Calculated properties

Q: What does r2SCAN+rVV10 give for C10H14B2CdCl4N2O4 [#2]?
A: The incompressibility is 21 GPa.

Task: estimate the r2SCAN+rVV10 result for Y3SbTe2 [#164].
Answer: incompressibility 67 GPa

Q: What does r2SCAN give for La3GaC [#12]?
A: The incompressibility is 36 GPa.

Task: estimate the r2SCAN result for Mn2Pt9Cu [P4/mmm].
Answer: incompressibility 232 GPa

Task: estimate the r2SCAN result for CaSc2S4 [#62].
Answer: incompressibility 77 GPa

Q: What does r2SCAN give for DyNi2B2C [#139]?
A: The incompressibility is 197 GPa.
Experimentally, it has a bulk modulus of 200 GPa.

Task: estimate the r2SCAN+rVV10 result for Ag(NH3)Br [P21/m].
Answer: incompressibility 20 GPa

Q: What does r2SCAN give for Mn6CN2 [#162]?
A: The incompressibility is 93 GPa.